Calculated properties

NiCoGeSi (100) (P2₁), 4.5 Å film
functional: DFT-PBEsol
mean distance to the nearest neighbour: 2.326 Å
distance between the film's outermost nuclei: 3.078 Å
shortest distance between two atoms: 2.272 Å

TiNiO₂Br₂ (Pmm2), 2D slab, 2 layers
functional: rev-vdW-DF2
mean distance to the nearest neighbour: 2.144 Å
height between the outermost atoms: 13.57 Å
mean spacing of the layers: 8.217 Å

ordered In₀.₅Ga₀.₅Se (R3m), 2D slab, 4 layers
functional: PBE+D3(BJ)
mean distance to the nearest neighbour: 2.571 Å
height between the outermost atoms: 29.47 Å
mean spacing of the layers: 8.119 Å

GeSi₃C₃Sn (11-20) (R3m), 8.4 Å film
functional: DFT-PBEsol
mean distance to the nearest neighbour: 1.951 Å
distance between the film's outermost nuclei: 8.680 Å
shortest distance between two atoms: 1.766 Å

ordered GeS₀.₂₅Se₀.₂₅Te₀.₅ (Pm), 2D slab, 1 layer
functional: rev-vdW-DF2
mean distance to the nearest neighbour: 2.579 Å
height between the outermost atoms: 8.405 Å
lattice constant a: 4.033 Å
lattice constant b: 4.413 Å

ordered PbS₀.₇₅Te₀.₂₅ (100) (C2/m), 21.3 Å film
functional: DFT-PBE
mean distance to the nearest neighbour: 2.864 Å
distance between the film's outermost nuclei: 21.03 Å
shortest distance between two atoms: 2.595 Å

CaCdAsCl (11-20) (P-6m2), 4.7 Å film
functional: DFT-PBE
mean distance to the nearest neighbour: 2.629 Å
distance between the film's outermost nuclei: 3.201 Å
shortest distance between two atoms: 2.587 Å

Al (aluminum), (10-10)-oriented slab, about 7 Å thick, with Ru for the outermost Al
functional: DFT-PBE
mean distance to the nearest neighbour: 2.571 Å
height between the outermost atoms: 5.090 Å
distance from a replaced site to the nearest atom of the rest of the film: 2.484 Å

galena (lead(II) sulfide), (001) slab, 12.0 Å film
functional: DFT-PBE
mean distance to the nearest neighbour: 2.736 Å
distance between the film's outermost nuclei: 8.960 Å
shortest distance between two atoms: 2.730 Å

AgAu, (11-20)-oriented slab, about 7 Å thick, with Zn for the outermost Ag
functional: DFT-PBEsol
mean distance to the nearest neighbour: 2.671 Å
height between the outermost atoms: 5.492 Å
distance from a replaced site to the nearest atom of the rest of the film: 2.627 Å

Zr₂HfCN₂ (010) (Imm2), 4.6 Å film
functional: DFT-PBE
mean distance to the nearest neighbour: 2.207 Å
distance between the film's outermost nuclei: 2.356 Å
shortest distance between two atoms: 2.162 Å

Ni₂Fe (001) (P2/m), 18.1 Å film
functional: DFT-PBEsol
mean distance to the nearest neighbour: 2.440 Å
distance between the film's outermost nuclei: 16.15 Å
shortest distance between two atoms: 2.412 Å

IrRu (11-20) (P-6m2), 5.4 Å film
functional: DFT-PBEsol
mean distance to the nearest neighbour: 2.555 Å
distance between the film's outermost nuclei: 3.828 Å
shortest distance between two atoms: 2.546 Å

NbTiB₂ (100) (Pmn2₁), 7.7 Å film
functional: DFT-PBE
mean distance to the nearest neighbour: 2.047 Å
distance between the film's outermost nuclei: 6.223 Å
shortest distance between two atoms: 1.736 Å

LiTaO3 (Cmcm), (010) surface, 15.0 Å film
functional: DFT-PBEsol
mean distance to the nearest neighbour: 1.881 Å
distance between the film's outermost nuclei: 13.56 Å
shortest distance between two atoms: 1.784 Å

Fe₂S₃ (ferric sulfide) (R-3c), (0001) slab, 7.0 Å film
functional: DFT-PBE
remark: doubtful
mean distance to the nearest neighbour: 2.285 Å
distance between the film's outermost nuclei: 4.866 Å
shortest distance between two atoms: 2.275 Å

Ni₂Mo₂W (100) (C2/m), 4.0 Å film
functional: DFT-PBE
mean distance to the nearest neighbour: 2.565 Å
distance between the film's outermost nuclei: 2.322 Å
shortest distance between two atoms: 2.556 Å

zinc-blende indium(III) antimonide (110) (F-43m), 11.6 Å film
functional: DFT-PBEsol
mean distance to the nearest neighbour: 2.803 Å
distance between the film's outermost nuclei: 9.758 Å
shortest distance between two atoms: 2.785 Å

ordered Ta₀.₅Nb₀.₅C (11-20) (P-6m2), 4.5 Å film
functional: DFT-PBEsol
mean distance to the nearest neighbour: 2.095 Å
distance between the film's outermost nuclei: 2.804 Å
shortest distance between two atoms: 2.043 Å

β-cristobalite silicon dioxide (110) (I-42d), 12.5 Å film
functional: DFT-PBE
mean distance to the nearest neighbour: 1.605 Å
distance between the film's outermost nuclei: 11.93 Å
shortest distance between two atoms: 1.526 Å

BaN2 (C2/c), (010) surface, 6.5 Å film
functional: DFT-r2SCAN
mean distance to the nearest neighbour: 1.698 Å
distance between the film's outermost nuclei: 5.183 Å
shortest distance between two atoms: 1.195 Å

TiPdGe (P-62m), (10-10) surface, 3.8 Å film
functional: DFT-PBE
mean distance to the nearest neighbour: 2.573 Å
distance between the film's outermost nuclei: 2.565 Å
shortest distance between two atoms: 2.530 Å

SnNi₃ (100) (Pmmn), 6.4 Å film
functional: DFT-PBE
mean distance to the nearest neighbour: 2.569 Å
distance between the film's outermost nuclei: 4.555 Å
shortest distance between two atoms: 2.537 Å

Nb, (001) film, about 10 Å thick, with Ag for the outermost Nb
functional: DFT-PBEsol
mean distance to the nearest neighbour: 2.827 Å
height between the outermost atoms: 8.170 Å
distance from a replaced site to the nearest atom of the rest of the film: 2.865 Å

ZnGeN₂ (zinc germanium nitride) (P2₁/c), (010) slab, 9.6 Å film
functional: DFT-PBEsol
mean distance to the nearest neighbour: 1.861 Å
distance between the film's outermost nuclei: 8.092 Å
shortest distance between two atoms: 1.744 Å

NbTiSi₂ (010) (Cmmm), 9.0 Å film
functional: DFT-PBEsol
mean distance to the nearest neighbour: 2.573 Å
distance between the film's outermost nuclei: 6.800 Å
shortest distance between two atoms: 2.556 Å

Al₂GaAsSb₂ (010) (Imm2), 6.4 Å film
functional: DFT-r2SCAN
mean distance to the nearest neighbour: 2.544 Å
distance between the film's outermost nuclei: 4.770 Å
shortest distance between two atoms: 2.467 Å

VYSi₂ (010) (Pmc2₁), 10.8 Å film
functional: DFT-PBE
mean distance to the nearest neighbour: 2.534 Å
distance between the film's outermost nuclei: 9.620 Å
shortest distance between two atoms: 2.380 Å

ZrHf₂S₆ (R-3), 2D slab, 2 layers
functional: PBE+D3(BJ)
mean distance to the nearest neighbour: 2.541 Å
height between the outermost atoms: 8.690 Å
mean spacing of the layers: 5.775 Å

Ni₂CoFe₂Mn (001) (P2/m), 18.3 Å film
functional: DFT-PBE
mean distance to the nearest neighbour: 2.439 Å
distance between the film's outermost nuclei: 16.24 Å
shortest distance between two atoms: 2.406 Å

CdIn₂Se₄ (cadmium indium selenide) (I-42m), (101) slab, 15.9 Å film
functional: DFT-PBE
mean distance to the nearest neighbour: 2.593 Å
distance between the film's outermost nuclei: 14.96 Å
shortest distance between two atoms: 2.490 Å

GeSb2Te4 (R-3m), (10-11) surface, 11.0 Å film
functional: DFT-PBEsol
mean distance to the nearest neighbour: 2.824 Å
distance between the film's outermost nuclei: 10.86 Å
shortest distance between two atoms: 2.707 Å